V_O–H complex near the a-HfO2/a-SiO2 interface, at a depth of 1.5 Å in amorphous SiO2 from interface 1
functional: HISS
remark: one site in one model; a metastable level in HSE06; the defect moves or rebonds away from this site; includes a wider rearrangement of the stack; the same calculation in HSE06 missed its lab check
thermodynamic charge-state transition energy (0/-1) measured from the valence band top of amorphous HfO2: 4.08 eV